Computed values

With HSE06, we obtain for InTaP2O8 (C2/m) a calculated VBM–CBM gap of 3.82 eV. Calculations on cooperite (PtS) (+0.75% (001) biaxial strain) with GFN1-xTB (tight binding) (remark: doubtful: it relaxed to a cell whose proportions differ from the given one's by over 8%) yield a calculated VBM–CBM gap of 0.00 eV. When unstrained PtS (P42/mmc) is measured, the optical gap is 0.8 eV (298 K).